First-principles data

Formula	Space group	Theory	Result
Fe2Ga	Pnma	DFT (r2SCAN)	maximum on-site magnetic moment 2.66 Bohr magnetons; magnetization 1.56 T; absolute spin polarisation at the Fermi level 14 %; E(lowest non-FM order) − E(FM) 113 meV per magnetic atom
LaNiGe3	Cmmm	r2SCAN, harmonic	lowest optical phonon frequency ω_opt(Γ) in r2SCAN (< 0 if imaginary) 16 cm⁻¹; maximum Γ-point phonon frequency ω_max (r²SCAN, no non-analytic term correction) 279 cm⁻¹; r2SCAN frequency of the softest cell-doubling mode (imaginary shown as negative) 12 cm⁻¹; most negative vibrational frequency with the r2SCAN meta-GGA (0 if all frequencies are real) 0 cm⁻¹; phonon cutoff frequency from r2SCAN 279 cm⁻¹; mean vibrational frequency from the r²SCAN functional 153 cm⁻¹
HgBeTe2	I-42d	AFQMC on cohesion (against r2SCAN)	change in cohesive energy on going from DFT to auxiliary-field QMC 0.03 eV/atom
H2S5	C2/c	r2SCAN+D4	crystal lattice energy 74.2 kJ/mol